Computed values

Formula & System & Functional & Remark & Result \\
\hline
OH-terminated α-cristobalite SiO$_{2}$(101) with 4.9 single Si-OH groups per nm² & band of the Si-O stretch of OH bonded to Si (the lower in wavenumber of 2 such; one mode per cell) at the reacting site before the step O-Mo(NMe2)3* → O-MoH(NMe2)2* + MeN=CH2 (earlier: Mo(NMe2)4 binds at O-H and loses NMe2 as HNMe2), cell area 1.6 nm² & DFT (PBEsol) & not checked against measurements; rough, from few k-points & infrared intensity (per cell, summed over both in-plane directions) 170 km/mol \\
silicon (001) (clean, 2x1 reconstruction) & band of the bend of SiH bonded to three Si (2 modes per cell) at the reacting site after the step GeH3CH3(g) → GeH2CH3* + H* (at the two atoms of one dimer (bare Si and bare Si)), cell area 2.4 nm² & DFT (PBEsol) & not checked against measurements; the product may have lower forms & infrared intensity (per cell, field normal to the surface) 0.4 km/mol \\